Calculated properties

ωB97M-V//ωB97X-D3(BJ) run on gaseous Sn(MeCp)2, name: bis(methylcyclopentadienyl)tin finished: Sn 5p contribution to the orbital occupied by the extra electron in the rearranged anion = 89 %, C 2p contribution to the orbital occupied by the extra electron in the rearranged anion = 10 %, root-mean-square (RMS) radius of the attached electron's orbital in the structurally rearranged anion = 2.2 Å